Calculated properties

At the PBE level, a (0001)-oriented surface of β-Ge3N4 (space group P63/m) (thickness t = 6.2 Å) shows a surface formation energy of 1.86 J/m2.
At the PBEsol level, a (1 1 0)-oriented surface of B1 ZnO (thickness t = 9.1 Å) shows a surface formation energy of 1.60 J/m2.
According to PBEsol, a (1 1 0)-oriented surface of WMo2 (space group I4/mmm) (thickness t = 4.4 Å) has a surface formation energy of 3.15 J/m2.
At the PET-MAD-S 1.6 (machine-learned potential) level, a (0001)-oriented surface of trigonal Te (space group P3121) (thickness t = 9.9 Å) shows a surface formation energy of 0.42 J/m2.
At the PBEsol level, the (110) surface of δ′-Ti2N (space group I41/amd) (7.3 Å film) shows a surface formation energy of 3.03 J/m2.
At the PBE level, a (1 0 0)-oriented surface of TaWO4 (space group Cmmm) (thickness t = 3.5 Å) (remark: doubtful: it includes the strain energy of another functional's geometry) shows a surface formation energy of 1.29 J/m2.
At the PET-OMat-S (machine-learned potential) level, the (100) surface of Ag3In (space group C2/m) (10.1 Å film) shows a surface formation energy of 0.56 J/m2.
According to PET-MAD-S 1.6 (machine-learned potential), a (11-20)-oriented surface of CdHgS2 (space group P3m1) (thickness t = 4.1 Å) has a surface formation energy of 0.28 J/m2.
At the WC level, the (10-10) surface of TaMo3N4 (space group P-3m1) (4.9 Å film) (remark: doubtful: it includes the strain energy of another functional's geometry) shows a surface formation energy of 1.67 J/m2.
According to SevenNet-0 (machine-learned potential), a (11-20)-oriented surface of InGaAl2P4 (space group P3m1) (thickness t = 9.8 Å) has a surface formation energy of 0.62 J/m2.
At the PET-MAD-S 1.6 (machine-learned potential) level, a (11-20)-oriented surface of LiSbTe2 (space group P-3m1) (thickness t = 4.3 Å) shows a surface formation energy of 0.24 J/m2.
At the PET-OMat-S (machine-learned potential) level, the (110) surface of MoCoSi (space group F-43m) (5.8 Å film) shows a surface formation energy of 1.95 J/m2.